Computed values

Formula & Space group & System & Method & Remark & Result & experiment \\
\hline
trigonal BeCl$_2$ & P$\bar{3}$m1, #164 & free-standing 2D crystal, 1-layer slab & PBEsol+D3(BJ) & - & IP 7.51 eV & - \\
zinc-blende GaSb & F-43m & (110) surface, 6.6 Å film & PBE & - & IP 4.58 eV & ionisation energy = 4.76 eV (single crystal, (110) face, photoelectric threshold) \\
PtPdCo2 & Pmmm & (110) surface, 4.4 Å film & PBE & - & N(E) within ~0.2 eV of E$_F$ 1.334 states/eV per atom; spin polarization near the Fermi level -75.07 %; maximum local spin moment 2.048 μ_B & - \\
W2GeSi & P-6m2 & (11-20) surface, 7.8 Å film & PBEsol & - & N(E) within ~0.2 eV of E$_F$ 0.708 states/eV per atom & - \\
Ge4SSeTe2 & P21/m & sheet, 1 layer & HSE06 & - & calculated lowest direct band-gap energy E$_{dir}$ 1.201 eV & - \\
HfSiO4 & P21/c & (001) surface, 5.0 Å film & HSE06@PBE & - & calculated E$_{gap}$ 5.05 eV & bulk HfSiO4 (amorphous): band gap = 6.0 eV \\
trigonal PtSb$_2$(10$\bar{1}$0) surface & P$\bar{3}$m1, #164 & 13.8 Å slab & PBE+D3(BJ)-ATM+SOC & - & WF 4.52 eV & - \\
orthorhombic Hg$_2$K(110) surface & Imma, #74 & 8.6 Å slab & r2SCAN & doubtful & N(E) within ~0.2 eV of E$_F$ 0.386 states/eV per atom & - \\
trigonal In$_2$NP(11$\bar{2}$0) surface & P3m1, #156 & 5.8 Å slab & PBE & - & IP 5.17 eV & - \\
tetragonal O$_4$RuTi & P$\bar{4}$2$_1$m, #113 & - & MACE-MPA-0 (machine-learned potential) & without LO-TO splitting & highest optical phonon frequency at Γ 678 cm-1 & - \\
orthorhombic AlAs$_3$Ga$_2$(100) surface & Imm2, #44 & 6.1 Å slab & rSCAN & - & calculated lowest direct band-gap energy E$_{dir}$ 1.071 eV & - \\
Bi4PO4Cl & C2/m & - & HSE06@PBE & - & calculated lowest direct band-gap energy E$_{dir}$ 0.986 eV & - \\
rhombohedral N$_2$TiZr & R$\bar{3}$m, #166 & - & PET-OMAD-S (machine-learned potential) & - & volume per atom 10.5 Å^3/atom & - \\
PbTiO3 & P4mm & neutral O vacancy (next to 2 Ti), 30-atom cell, from the pure elements & LDA & - & formation energy E$_f$ 5.37 eV & - \\
trigonal MgO$_6$Zn$_5$(10$\bar{1}$0) surface & P31m, #157 & 14.6 Å slab & HSE06@PBE & - & calculated lowest direct band-gap energy E$_{dir}$ 3.152 eV & - \\
rhombohedral ScSe$_2$Tl(11$\bar{2}$0) surface & R$\bar{3}$m, #166 & 5.8 Å slab & PBEsol & - & IP 4.44 eV & - \\